HSE06 on r2SCAN geometries predicts that an O atom (bonded to 1 Ga and 2 Zn; 3.20 Å from the defect) at an O vacancy (charge 0; the missing O was bonded to 2 Ga and 2 Zn; nearest metals Ga at 1.2 Å, Zn at 1.8 Å, Zn at 1.9 Å, Ga at 2.6 Å and Ga at 2.9 Å) in low-density amorphous InGaZnO₄ (5.53 g/cm³) (remark: such values missed their lab check; a learned potential made the glass) has a C_Q (e²qQ/h) of ¹⁷O of 4.99 MHz.